Computed values

r²SCAN run on CoCu4Ni2 (space group I4/mmm) finished: volumetric mass density = 9.24 g/cm³, energy above the lowest-energy combination of other phases = 21 meV per atom, atomization energy per atom = 4.22 eV per atom, density of states at the Fermi level = 0.51 per eV per atom
r²SCAN run on LaO6TeY (space group P212121) finished: volumetric mass density = 5.94 g/cm³, energy above the lowest-energy combination of other phases = 35 meV per atom, atomization energy per atom = 5.78 eV per atom
r²SCAN run on Al5LaO12Y2 (space group I41/acd) finished: volumetric mass density = 4.77 g/cm³, energy above the lowest-energy combination of other phases = 33 meV per atom, atomization energy per atom = 6.74 eV per atom
r²SCAN run on AlNTi3 (space group Cmcm) finished: volumetric mass density = 4.44 g/cm³, energy above the lowest-energy combination of other phases = -26 meV per atom, atomization energy per atom = 5.57 eV per atom, density of states at the Fermi level = 0.55 per eV per atom
r²SCAN run on HgTi (space group P4/nmm), NM calculation finished: volumetric mass density = 11.05 g/cm³, atomization energy per atom = 2.64 eV per atom, density of states at the Fermi level = 0.657 per eV per atom
r2SCAN+rVV10 run on Ag2GeRaS4 (space group P3121) finished: volumetric mass density = 5.41 g/cm³, energy above the lowest-energy combination of other phases = -25 meV per atom, atomization energy per atom = 3.95 eV per atom
r²SCAN run on FeZn2 (space group P4/mmm) finished: volumetric mass density = 6.53 g/cm³, energy above the lowest-energy combination of other phases = 171 meV per atom, atomization energy per atom = 2.39 eV per atom, density of states at the Fermi level = 0.48 per eV per atom
r²SCAN run on Hf2Ti19Al39 (space group Pmmm) finished: volumetric mass density = 4.03 g/cm³, energy above the lowest-energy combination of other phases = 18 meV per atom, atomization energy per atom = 4.48 eV per atom, density of states at the Fermi level = 0.36 per eV per atom